Simulation summary

formula  system  theory  remark  vacuum level at the polarization's positive face minus that at its negative face [eV]
a free-standing (011) film of 5 cation layers cut from polar orthorhombic (Pca21) Hf0.5Zr0.5O2  polar axis c, Hf and Zr in alternate planes, bare  r2SCAN+rVV10  not checked against measurements; it may have no barrier to the lower form; only metastable  -1.42